Computed values

| Crystal | Symmetry | Functional | Electronic density of states near the Fermi level (within about 0.2 eV) [states/eV per atom] |
|---|---|---|---|
| Au4Ni | Im-3m | DFT (PBEsol) | 0.694 |